Computed values

Q: What does HSE06 hybrid DFT give for interstitial O near the interface of amorphous SiO2 on amorphous InGaZnO4 (5.7 Å into the amorphous InGaZnO4 from interface 1, bonded to 1 In + 1 O + 1 Zn at charge +2, bonded to 2 Ga + 1 In + 1 Zn at charge -2) (remark: one site in one model; its depth differs with its charge; this method missed its lab check)?
A: The A_iso(17O) of the atom with the highest spin population, q = +1 is -50.2 MHz.

Q: What does HSE06 hybrid DFT give for interstitial O near the monoclinic ZrO2(001)/amorphous SiO2 interface (3.6 Å into the monoclinic ZrO2 from interface 1, bonded to 1 O + 3 Zr at charge +2, bonded to 3 Zr at charge -2) (remark: one site in one model; its depth differs with its charge; this method missed its lab check)?
A: The A_iso(17O) of the atom with the highest spin population, q = -1 is -64.5 MHz.